First-principles data

Calculations on tetragonal KN3 with DFT-r2SCAN yield a calculated smallest direct band-gap energy Eg,dir of 4.67 eV.
Calculations on Zr2NbRu3 [Cmmm] with DFT-r2SCAN yield a heat of formation of -0.5 eV atom⁻¹.
With r2SCAN+U, we obtain for CaMn2ZrO6 [R3] a net spin moment of 0.8 μB/atom.
With DFT-r2SCAN, we obtain for ordered Ba0.5Sr0.5Pt2 [F-43m] a n(Ba 5p) per atom summed over filled states of 5.9, a barycentre of the filled part of the Ba 5p band referenced to the Fermi energy of -13.57 eV, a n(Pt 5d) per atom summed over filled states of 9.2 and a barycentre of the filled part of the Pt 5d band referenced to the Fermi energy of -3.16 eV.